According to r2SCAN with semicore states, an O atom (bonded to 2 In and 2 Ga at 1.93 to 2.44 Å) in amorphous InGaZnO4 (defect-free, quenched sample 6) (remark: such values missed their lab check; a learned potential made the glass) has a ¹⁷O quadrupolar coupling constant C_Q of 3.67 MHz.